First-principles data

[PBEsol+DMFT] ZnMn3SeTe3 (P3m1): computed band gap = 1.49 eV
[TASK] Ga2BPAs2 (Imm2), +3% equibiaxial strain in (001): computed band gap = 0.76 eV
[HSE] Ru2MgCa2 (Immm): computed band gap = 0.00 eV
[LAK] Hf2Pb3S7 (I4/mmm): computed band gap = 1.27 eV
[HSE] CdBaS2O8 (R-3), in the BaMnS2O8 lattice: computed band gap = 6.73 eV
[GW (G₀W₀@r2SCAN)] Ga5In2P6Sb (R3m), +1.5% equibiaxial strain in (0001): computed band gap = 0.86 eV
[LDA] Pt2VS6 (P-3m1), under an applied pressure of 2 GPa: computed band gap = 0.00 eV
[evGW0@PBEsol] Na3TaF8 (C2/c), at 8 GPa: computed band gap = 10.18 eV
[AM05] In2CaSb (P4/mmm), under an applied pressure of 3 GPa: computed band gap = 0.00 eV
[HSE06+D3] PbIBr2 (C2/m): computed band gap = 1.62 eV
[MN15] Al4Ga2LuP7 (Imm2): computed band gap = 3.15 eV
[LDA] FeSc2BaO6 (R-3), sheared by +2.25% between the [0001] and [1-100] axes: computed band gap = 0.00 eV